Within r2SCAN+rVV10, LaScSi₃ [Cmcm] is found to have a volumetric mass density of 4.43 g cm⁻³, an energy relative to competing phases of 52 meV/atom, an energy of cohesion of 5.32 eV/atom and a total density of states (TDOS) at EF of 0.40 per eV per atom.
Within r2SCAN meta-GGA, the (20-1) Ca₂CdAs₂ surface [Cm] is found to have a surface energy of 0.8 J m⁻².